First-principles data

r²SCAN predicts that Ba₆Ru₃O₁₄ in P3, no. 143 has a shear modulus of 17 GPa and a Young's modulus of elasticity of 45 GPa.

DFT-LDA predicts that La₂Rh₂Cd (221) in P4/mbm, no. 127 has a surface energy σ of 1.12 J/m².

r2SCAN+rVV10 gives CsKSnBi (110) in Pbcm, no. 57 a WF of 1.74 eV.

r²SCAN gives Ti6O in P-31c (no spin) a calculated density of 4.73 g/cm³, an atomization energy per atom of 5.31 eV/atom and a DOS(E_F) of 0.529 per eV per atom.

G0W0@r2SCAN (with r2SCAN's spin-orbit coupling added) gives Bi₃In₅O₁₂ in Ia3̄d, no. 230 a theoretical spin-orbit-corrected G0W0 minimum direct gap of 3.63 eV and a theoretical energy of the minimum direct gap above E_g in G₀W₀ with SO coupling of 0.11 eV.

r²SCAN predicts that TaSn (011) in Immm, no. 71 has a WF of 4.31 eV.

r2SCAN+rVV10 predicts that Ga4S3 in Pnnm has a magnetization M of 0.00 μB/atom.

r²SCAN gives raspite-type lead tungstate (001) a cation-site H₂O adsorption energy of -0.62 eV, a cation-site NH₃ adsorption energy of -0.57 eV and a relative energy of adsorption ΔE_ad(H₂O) − ΔE_ad(NH₃) at a surface metal or metalloid ion of -0.05 eV.

G0W0 with spin-orbit coupling predicts that olivine-type Mg₂SiSe₄ has a theoretical bandgap energy of 3.84 eV.

r²SCAN gives Hf₃TaRu₄ in P4/mmm, no. 123 a crystal elongation from the Wulff construction of 1.01, a flatness of the Wulff polyhedron of 1, an area-averaged γ of the equilibrium crystal shape (ECS) of 2.42 J/m², an E_form (5 nm NP) of -0.418 eV/atom and an ECS sphericity of 0.95.

r²SCAN gives ZnRu₂O₆ in P321, no. 150 a B_0 of 226 GPa.

r²SCAN gives Ba2Ti3O8 in C2/m a ΔE_f of -3.34 eV/atom.